First-principles data

Crystal & System & Theory & Mean Bader charge per atom for 3 Ge atoms lying 3.0 Å from the defect center [e] & Mean Bader charge per atom for 3 Ge atoms lying 3.4 Å from the defect center [e] & Mean Bader charge per atom for 5 Ge atoms lying 4.1 Å from the defect center [e] & Mean Bader charge per atom for 3 Ge atoms lying 4.9 Å from the defect center [e] \\
\hline
Ge & Bi–Ga defect pair (Bi_Ge–Ga_Ge), using measured cell parameters, net charge 0 & r²SCAN & -0.10 & -0.02 & 0.00 & 0.00 \\